[RPBE//r2SCAN+rVV10] α-cristobalite SiO2(101) at a single-silanol coverage of 4.9 groups/nm², etch step (*O)2TiF2 + HCl(g) → (*O)TiClF2 + *OH (HCl breaking the Ti-O back bond; once the site has reacted with 1 HF; Ti in place of the reacting Si atom; the site also has a dative bond to *OH), 1.63 nm² surface cell (remark: not checked against measurements): E_ads of the reactant (negative if bound) = -0.10 eV, reaction energy from separated reactants to product = 0.31 eV
[RPBE//r2SCAN+rVV10] H-covered Si(001)-2×1 with unrebonded SB steps, reaction SiHCl3(g) + H* → SiHCl2* + HCl(g) (exchange with a surface group; the two bonds swap partners) at a surface Si atom at a step's edge, 4.73 nm² cell (remark: not checked against measurements): reactant adsorption energy (negative if bound) = 0.23 eV, overall reaction energy, from separated reactants to separated products = 1.37 eV, reaction energy from separated reactants to adsorbed products, before desorption = 1.45 eV, desorption energy of the volatile product = -0.07 eV